r2SCAN (our DFT code, on VASP's structure, k points: 3) predicts that an amorphous Ti0.50Si0.50 contact on Si (wide sample 7) with P in place of the Si atom at site 23 in the film (adjacent to 7 Ti and 2 Si) has a segregation energy from the bulk of -0.63 eV and a shift of the electron barrier of 0.001 eV.